crystal, symmetry, system, theory, remark, pair binding energy (negative = bound) [eV]
Ca4Y7PbO16, C2, pair in the middle configuration, DFT-PBEsol, -, -0.561
Hf9Zr13Ta2N24, P31m, pair in the middle configuration, DFT-r2SCAN, doubtful: the reference from which the result counts may be unsound, -0.034
Hf4PtAu7Al4, Imm2, two solute atoms near each other, DFT-r2SCAN, doubtful, 0.146
Pb8Sn4S9BrSe2, Cm, two solute atoms near each other, DFT-HSE06, doubtful: it includes the strain energy of another functional's geometry, 0.103
Ca2Hf2Ge2O9Cl, P1, far pair, r2SCAN+D3(BJ)+SOC, doubtful: it includes the strain energy of another functional's geometry, -2.717
Sc4Sn2S7N, Immm, two solute atoms far from each other, PET-MAD-S 1.6 (machine-learned potential), -, 0.201
YSc6Se7S, P-4m2, middle pair, DFT-r2SCAN, doubtful, 0.271
Ga7SeN8, Cm, pair in the middle configuration, HSE12s, doubtful: it includes the strain energy of another functional's geometry, -1.521
K8CaSe9, Cm, pair in the middle configuration, DFT-HSE06, doubtful: it includes the strain energy of another functional's geometry, -1.185
Mg9CdAu6, P-6, close pair, OFR2, doubtful: it includes the strain energy of another functional's geometry, 0.073
Na2ZrGe2SO6, P1, two solute atoms near each other, MACE-MPA-0 (machine-learned potential), -, 0.260
Ti13Mo13Si2C24, R3, two solute atoms near each other, r2SCAN+SOC, doubtful: it includes the strain energy of another functional's geometry, -3.336
Ta12MoW5, P-1, two solute atoms near each other, HSE03, doubtful: it includes the strain energy of another functional's geometry, 0.003
In5Al2SiSb6, P1, pair in the middle configuration, DFT-HSE06, doubtful: it includes the strain energy of another functional's geometry, 0.158
Pt8GaCu7, C2/m, pair in the middle configuration, DFT-r2SCAN, "doubtful: the cell, or its vacuum, may be too small for this result", 0.026
Ca2Mg25Sc18Ru9, Pm, far pair, optPBE-vdW, doubtful: it includes the strain energy of another functional's geometry, 0.182